DFT results

When rhombohedral Mg$_3$S$_2$Se (space group R3m) is calculated with GGA-PBEsol, the static relative permittivity is 7.0.

We ran GGA-PBEsol on triclinic MgGa$_2$TeSe$_3$ (space group P1) and found that its orientationally averaged electronic relative permittivity ε$_r$,∞ is 7.493 and its n$_∞$ (orientational average) is 2.737.